When Mg₂YNbO₆ (space group No. 146) (cell parameters taken from Mg₂ScNbO₆) is calculated with PBEsol, the total (electronic + ionic) dielectric constant is 15.8.

We ran PBEsol on ZnAlSbTe (space group No. 160) (remark: without LO-TO splitting) and found that its top zone-centre optical mode is 318 1/cm.

When Cd2HgZnSe4 (space group Cm) is calculated with r²SCAN, the atomic volume is 27.4 A^3/atom.

When LaCuBi₂ (space group No. 129) is calculated with PET-OMat-S (machine-learned potential), the atomic volume is 27.0 A^3/atom.

When CdAlPSe (space group No. 160) (cell parameters taken from CdAlAsSe) is calculated with HSE06, the computed minimum direct band gap is 2.114 eV.

When CdAg₅ (space group No. 216) is calculated with HSE06, the computed bandgap energy is 0.00 eV.

We ran HSE06 on ordered CsLi₂As₀.₅Sb₀.₅ (space group No. 25) and found that its cell parameter a is 4.640 Å, its cell length b is 7.324 Å, its lattice constant c is 6.911 Å, its mass density is 3.466 g cm⁻³ and its mean nearest-neighbour distance is 2.857 Å.

We ran r2SCAN+D3(BJ) on NbWSSe₃ (space group No. 156) (+0.8% isotropic strain within the (0001) plane) (remark: without LO-TO splitting) and found that its top zone-centre optical mode is 380 1/cm.

We ran B1WC on 3R-YCuO₂ and found that its computed minimum direct band gap is 4.092 eV.

We ran r2SCAN+D3(BJ) on alpha-Bi₂Te₃ (-1.2% strain applied along the [1-100] axis) and found that its cell parameter a is 4.357 Å, its lattice constant c is 31.53 Å, its mass density is 7.637 g cm⁻³, its mean nearest-neighbour distance is 3.089 Å, its minimum distance from Bi to its nearest neighbors is 3.050 Å and its largest Bi–ligand distance in the first coordination shell is 3.252 Å. Experimentally, unstrained Bi2Te3 (R-3m) has a = 4.383, c = 30.487 Å (293 K, maximum-melting composition, slightly Bi-rich) and a density of 7.8587 g/cm³ (293 K, maximum-melting composition, slightly Bi-rich).

We ran r²SCAN on ordered LaAlSe₁.₅S₀.₅ (space group No. 6) and found that its atomic volume is 23.8 A^3/atom.

When In₃Au₆BiSb₂ (space group No. 1) is calculated with mBEEF, the electronic DOS in a window of about ±0.4 eV centered on the Fermi energy is 0.374 states/eV per atom.